First-principles data

RPBE predicts that WC (space group P-6m2) (structure type WC, equal biaxial tensile strain parallel to (11-20), stress-free along the normal) has a mean in-plane Cauchy stress at a biaxial strain of 0.8% of 6.67 GPa, a mean in-plane Cauchy stress at a biaxial strain of 2% of 16.1 GPa, a mean in-plane Cauchy stress at a biaxial strain of 4% of 30.0 GPa, a mean in-plane Cauchy stress at a biaxial strain of 6% of 41.4 GPa, a mean in-plane Cauchy stress at a biaxial strain of 8% of 50.4 GPa and a mean in-plane Cauchy stress at a biaxial strain of 10% of 56.9 GPa.
RPBE gives AlCo (space group Pm-3m) (stretched equally in all directions within (111), thickness unconstrained) a mean in-plane Cauchy stress at a biaxial strain of 12% of 27.3 GPa, a mean in-plane Cauchy stress at a biaxial strain of 14% of 28.9 GPa, a mean in-plane Cauchy stress at a biaxial strain of 16% of 29.9 GPa, a mean in-plane Cauchy stress at a biaxial strain of 18% of 30.4 GPa, a mean in-plane Cauchy stress at a biaxial strain of 20% of 30.5 GPa and a mean in-plane Cauchy stress at a biaxial strain of 22% of 30.2 GPa.
RPBE gives TaAl3 (space group I4/mmm) (D022 structure, in biaxial tension in (110), equal strains in the plane, free along its normal) a mean in-plane Cauchy stress at a biaxial strain of 12% of 20.7 GPa.
DFT (PBEsol) predicts that SiC (space group F-43m) (stretched equally in all directions within (111), thickness unconstrained) has a mean in-plane Cauchy stress at a biaxial strain of 24% of 45.7 GPa and a mean in-plane Cauchy stress at a biaxial strain of 26% of 44.8 GPa.